Calculated properties

Within r2SCAN, with a whole hole, defect chalcopyrite Al₂HgS₄ (element: S, hole: whole) is found to have an energy of the first inflection in the sulfur K-edge XANES in the full core-hole (FCH) approximation of 2470.8 eV, a S K-edge first-peak energy with a full core hole of 2473.0 eV, a X-ray absorption cross section at the first maximum of the sulfur K edge in the full-core-hole approximation of 0.158 Mb and a position of the most intense feature in the sulfur K-edge spectrum calculated with a full 1s hole of 2473.0 eV.